| Crystal | Space group | Method | Remark | Enthalpy of mixing ΔH_mix from the I4/m end members Rb2HfBr6 and Cs2HfBr6 [meV per atom] |
|---|---|---|---|---|
| CsRbHfBr6 | I-4 | HSE06 | doubtful: it includes the strain energy of another functional's geometry | 1.854 |